DFT results

RPBE gives the Si adatom on the CuAl2-type Zr2Si(101) surface with mixed Si/Zr termination (bulk-truncated surface, most stable termination) (remark: the same calculation in r2SCAN missed its lab check on pure metals' adatoms; this ideal face wouldn't be stable in equilibrium; the path runs obliquely to this direction) an activation energy for migration along [-1-11] of 2.43 eV and a migration energy perpendicular to [-1-11] of 2.43 eV.